We ran r²SCAN on Cu4SiS5 in I-4 and found that its theoretical density is 4.22 g/cc, its E_compound − E_competing phases is 0 meV per atom, its crystal binding energy relative to isolated atoms is 3.99 eV/atom and its N(E_F) is 0.61 per eV per atom.
When CsRb2Hf3Ge3TaO16 in Cmc21 is calculated with r2SCANh, the theoretical density is 4.55 g/cc and the E_compound − E_competing phases is 37 meV per atom.
When Sr15LaBi12Br4 in P2 is calculated with r2SCAN+rVV10, the theoretical density is 6.08 g/cc, the E_compound − E_competing phases is 96 meV per atom, the crystal binding energy relative to isolated atoms is 3.45 eV/atom and the N(E_F) is 0.23 per eV per atom.
When the zinc nickel palladium oxide ZnNiPdO4 in P2/m is calculated with r2SCAN+U, the theoretical density is 6.39 g/cc.